According to rev-vdW-DF2//r2SCAN+rVV10, the reaction O-HfBr3* + H → O-HfBr2* + HBr (ligand's removal by a hydrogen atom; following O-H* + HfBr4 → O-HfBr3* + HBr; the grafted Hf is bonded to one O and one OH of the surface) on α-cristobalite SiO₂(101) surface with a single-silanol density of 4.9 nm⁻² (surface supercell of 1.63 nm²) (remark: not checked against measurements) has a pre-reaction adsorption energy, negative when bound of -0.10 eV, an energy change on going from the separated reactants to the separated products of 0.55 eV, an E(adsorbed products) − E(separated reactants), before desorption of 0.21 eV and a product desorption energy of 0.34 eV.
At the hybrid DFT (HSE06) level, Mg and Hf co-doped wurtzite GaN (8.33% and 8.33% of cation sites, respectively) (zero stress, single Ga₄₀Mg₄Hf₄N₄₈ SQS, monodomain state) (remark: not checked against measurements) shows an e33 piezoelectric coefficient of 1.23 C m⁻², an e31 piezoelectric coefficient of -0.48 C m⁻², an e15 piezoelectric coefficient of -0.28 C m⁻² and an effective thin-film piezoelectric coefficient e31,f of -0.88 C m⁻².
At the r2SCAN+rVV10 level, the reaction Al(CH3)2* + F* + Al(CH3)3(g) → Al(CH3)3* + AlF(CH3)2(g) at a top Al atom (originally bonded to 4 F and 2 O) on AlOF (amorphous) (with surface reconstruction, 1.39 nm² surface cell) (remark: not checked against measurements; a state may be metastable; one site of one small amorphous model) shows a reaction energy of ligand uptake of 1.88 eV.
According to optB88-vdW//rev-vdW-DF2, CH₃NCH₂ on Si-terminated hexagonal MoSi₂(101̄1) (remark: the same calculation in rev-vdW-DF2 missed its lab check) has an energy of adsorption (negative = exothermic) of -1.99 eV and a ΔE_form with CH₄, NH₃ and H₂ gases as the energy reference of 1.06 eV.